Computed values

r2SCAN predicts that I2K4MnO3 (No. 11) has a crystal density of 2.78 g/cm3, an E_compound − E_competing phases of 21 meV atom⁻¹ and a cohesion energy of 3.60 eV atom⁻¹.

r²SCAN+U predicts that Fe4MnO8Sr (No. 162) has a crystal density of 4.59 g/cm3 and an E_compound − E_competing phases of 51 meV atom⁻¹.